r2SCAN meta-GGA predicts that FeCo₃Ir (space group C2/m) has a magnetisation of 1.85 T and a spin polarisation at Fermi level of -56 %.
r2SCAN meta-GGA predicts that ordered Mg₀.₅Zn₁.₅Hf (space group P4/mmm) has a plasma frequency of 4.59 eV, a rms Fermi velocity of 4.62 ×10⁵ m/s, a resistivity times mean free path of 11.9 ×10⁻¹⁶ Ω m², a lowest plasma frequency of 3.86 eV, a highest plasma frequency of 4.91 eV and a resistivity times mean free path along best axis of 10.4 ×10⁻¹⁶ Ω m².
r2SCAN meta-GGA predicts that Ca2PdAl3 (space group P63/mmc) has a width of hyperbolic range of 0.00 eV and a mean interband ε2 from 800 to 2500 nm of 34.
HSE06 hybrid DFT gives LiTi₂O₄ (space group P2/m) a sizes of the largest moments within atomic spheres (Ti) of 0.60 μB.
r2SCAN+U gives K₃Cu₂InF₉ (space group C2/m) a magnetisation of 0.054 T and a spin polarisation at Fermi level of -100 %.
r2SCAN meta-GGA predicts that CaAg₃Al₂ (space group Cmmm) (remark: metallic, and in good metals electrons carry most of the heat) has an electronic thermal conductivity by Wiedemann Franz at 300 K of 63 W/(m K), a bulk over shear modulus of 1.93, a longitudinal sound speed of 4.77 km/s, a transverse sound speed of 2.64 km/s, a mean sound speed of 2.94 km/s, a Debye temperature of 326 K and a minimum lattice thermal conductivity of 0.77 W/(m K).
r2SCAN+U predicts that Na₃UF₇ (space group Cm) has a magnetisation of 0.14 T.
r2SCAN meta-GGA gives La₂NiGa₃ (space group Cm) an interband ε2 (3 eV) of 16 and an interband ε2 (5 eV) of 7.0.
r2SCAN meta-GGA predicts that Zn₂SnF₆ (space group P-31m) has a bulk modulus of 77 GPa.
r2SCAN+rVV10 predicts that TaOSCl7 (space group Pnma) has a nearest neighbours (O–S) of 1.48 Å, a nearest neighbours (S–Cl) of 2.05 Å, a nearest neighbours (Ta–O) of 2.24 Å and a nearest neighbours (Ta–Cl) of 2.25 Å.
r2SCAN+rVV10 gives InSb₃ (space group P4/nmm) a volume of 29 Å³/atom.
r2SCAN meta-GGA gives CaNbO2N (space group Pmc21) a shear modulus of 85.2 GPa, a Young's modulus of 214 GPa, a Poisson ratio of 0.25, a density of 4.78 g/cm³, a hydrostatic bulk modulus of 142 GPa and a universal anisotropy index of 0.33.